Calculated properties

Within r²SCAN on HSE06 geometries, calcium at the hafnium position in monoclinic HfO₂ [P2₁/c] (charge -1, spin 1/2, about C1 symmetry, nucleus: O with 3 Hf at 2.04 to 2.19 Å, 2.74 Å from the atom with the most spin) (remark: this charge is never the stable one) is found to have a spin density integrated over the atom's Voronoi cell of 0.058 electrons.
Within HSE06-D3(BJ)//r²SCAN+rVV10, the reaction AlMe2* → AlMe* + Me* (further dissociation; following AlMe3 → AlMe2* + Me*; the grafted Al is bonded to three N and one Si of the surface) on bare β-Si3N4(0001) (slab area 1.50 nm² per cell) (remark: a ligand had already left the adsorbed group, unlike in the equation; the starting fragment isn't quite the equation's) is found to have a calculated electronic gap of the thin slab model with its surface states prior to the reaction step of 3.35 eV, a top of the slab's occupied states referenced to vacuum before the step of -6.20 eV, a position of the initial slab's lowest empty electronic state relative to E_vac of -2.85 eV, a calculated E_gap (thin slab, incl. surface states, TS) of 2.77 eV and a calculated E_gap (thin slab, incl. surface states, products adsorbed) of 1.97 eV.